Calculated properties

Compound; Space group; Method; Energy of mixing from Hg2SSe and Zn2SSe in the I-42d structure [meV/atom]
ZnHg3S2Se2; #5; r2SCAN+D3(BJ); 5.987